Hg6SSe2Te3 (space group P1), I substituting for Te (site 1 of 3), 1 in 9 / optB88-vdW (remark: doubtful: it includes the strain energy of another functional's geometry) / substitution energy: -0.56 eV
W2N3 (space group P63/mmc), As substituting for N (3-fold site), 1 in 24 / optB88-vdW (remark: doubtful: it includes the strain energy of another functional's geometry) / substitution energy: 0.30 eV
Nb3Sb2Te5 (space group No. 217), S(Te) (4-fold site), 1 in 20 / r²SCAN / substitution energy: -0.16 eV
CaRuPd2Ga4 (space group No. 166), Hf(Ca), 1 in 4 / r²SCAN+SOC (remark: doubtful: it includes the strain energy of another functional's geometry) / substitution energy: 1.02 eV
Au14ZnIn (space group P4/mmm), Ag substituting for Au (site 2 of 5), 1 in 28 / HSE06 (remark: doubtful: it includes the strain energy of another functional's geometry) / substitution energy: -0.19 eV
BaCaIr2N2 (space group No. 115), Sr(Ca), 1 in 4 / GGA-PBEsol / substitution energy: 0.33 eV
Cr4AuGeC2 (space group P-6m2), Sb substituting for Cr (site 2 of 2), 1 in 16 / r²SCAN (remark: doubtful: the cells may be in different spin or electronic states, so their differences needn't come from the stated change) / substitution energy: -1.31 eV
SnW2MoS8 (space group No. 25), In(W) (site 1 of 2), 1 in 4 / r²SCAN+D3(BJ) / substitution energy: 3.69 eV
Mn2Pd5Cu (space group No. 139), Ni(Cu), 1 in 4 / r²SCAN / substitution energy: 0.41 eV
Mg3Cd2Zn3O8 (space group No. 6), In(Zn) (site 3 of 3), 1 in 6 / r²SCAN / substitution energy: 0.28 eV
L12 Ni3Ge, Si(Ge), 1 in 8 / SOGGA / substitution energy: -0.75 eV
fluorite-type CoSi2, Rh(Si), 1 in 16 / HSE06 / substitution energy: 0.78 eV